Simulation summary

According to r2SCAN meta-GGA, CuGa [R3, no. 146] has a volume of 13.6 Å³/atom. At the r2SCAN meta-GGA level, Ge3As4 [P-43m, no. 215] shows a ρ of 5.27 g/cm^3 and a crystal binding energy relative to isolated atoms of 3.31 eV/atom.